RPBE//rev-vdW-DF2 gives the reaction Ir(EtCp)(cod)* → Ir(cod)* + (EtCp)* on Ir(111) precovered with 3.7 CO per nm² (1.61 nm² cell, cod: 1,5-cyclooctadiene) (remark: the barrier may be too high, as the path starts above the reactants' lowest state; DFT didn't follow the whole path; the reactant is unbound in this method, so this means little) a reaction barrier measured from the adsorbed reactant of 1.55 eV.
rev-vdW-DF2 predicts that the reaction [CH3][N]1[SiH]2[N]([CH3])[C]12[CH3]* → cyclo[C(CH3)(NCH3)N(CH3)SiH]* on Ni/Si-terminated NiSi(010) (axes b < a < c) (remark: this method missed its lab check; a pose with a barely broken bond is lower; it probably has a faster way to split; further bonds break past the saddle; the top lies below the separated reactants or products) has a reaction barrier measured from the adsorbed reactant of 0.36 eV.
optB88-vdW//rev-vdW-DF2 gives *HCOOH → *HCOO + *H on Mo(110) predosed with iodine to 5.3 atoms nm⁻² (1.12 nm² surface supercell) (remark: the same calculation in rev-vdW-DF2 missed its lab check on clean surfaces' barriers; the layer rearranges into a higher form than its reference, and a lower one may exist) a reaction barrier measured from the adsorbed reactant of 0.29 eV, a reverse reaction barrier with respect to separately adsorbed products of 1.46 eV and a transition-state energy relative to that on the clean surface, both referenced to the gas phase of 0.51 eV.
optB88-vdW//rev-vdW-DF2 predicts that the surface reaction Al(C2H5)Cl2* → AlCl2* + C2H5* on η2 CuAl(001) (Al/Cu termination, b < c < a setting) (remark: the same calculation in rev-vdW-DF2 missed its lab check) has a reaction barrier measured from the adsorbed reactant of 0.62 eV and an Ea,app (from the gas-phase reactant) of -1.60 eV.